Formula	Space group	Method	Mean atomic volume [A^3/atom]
Cs5AuS2Se	P4/mmm	GGA-PBEsol	50.1